First-principles data

compound, space group, case, method, result
Ti3TaCo4Al4, Pmm2, -0.5% biaxial strain in the (001) plane, PET-OMat-S (machine-learned potential), "E_strain 0.350 meV/atom; average in-plane normal stress (+ tensile, − compressive) -0.790 GPa"
AgCu₇O₄, C2/m, -, rSCAN, electron band mass 2.12 m_0
Cd₂O₄Pt, Cmmm, at the lattice parameters of Ca₂PtO₄, PBEsol, mean NN distance 2.119 Å; average distance from the Cd site to its 6 nearest neighbors 2.346 Å
CrN₅Nb₂Ti₂, R-3m, "R-3m chemical order, 43% hetero-pairs", MACE-MPA-0 (machine-learned potential), Debye temperature (elastic) 657.9 K
C₁₂H₆N₂O₂S, P2₁/c, pressure: 6 GPa, HSE06+D3, electron band mass 2.58 m_0
Cd₂Mg₄S₅Se, P3m1, -, PBEsol, ΔEf -1.12 eV/atom
LuInO3, R3c, -, PBEsol, ΔEf -2.58 eV/atom
As₂CaCu₂, P4/nmm, -, PBEsol, ΔEf -0.53 eV/atom